First-principles data

With WC, we obtain for Ta5Zr3Si8 in Pm a formation enthalpy of -0.66 eV atom⁻¹.